First-principles data

We ran r2SCAN+rVV10 on Ga₂SO₂F₄(SO₄)₂ [Cm] and found that its cell volume per atom is 12.5 Å3/atom.
We ran DFT-r2SCAN on Cr2F7 [Imma] and found that its cell volume per atom is 13.4 Å3/atom.
When Cs₅Pb₃F₁₅ [R3m] is calculated with DFT-r2SCAN, the cell volume per atom is 20.8 Å3/atom.
When AuTaN₂ [R3̄m] is calculated with r2SCAN+rVV10, the cell volume per atom is 13.2 Å3/atom.
When Ba2LaPaO6 [P21/c] is calculated with DFT-r2SCAN, the cell volume per atom is 17.9 Å3/atom.
We ran DFT-PBE on Rh₂ZrGa [I4/mmm] and found that its cell volume per atom is 15.8 Å3/atom.
We ran DFT-r2SCAN on cubic antiperovskite Mg₃SbN and found that its cell volume per atom is 16.4 Å3/atom.
When AuTeBr₇ [P1̄] is calculated with r2SCAN+rVV10, the cell volume per atom is 32.3 Å3/atom.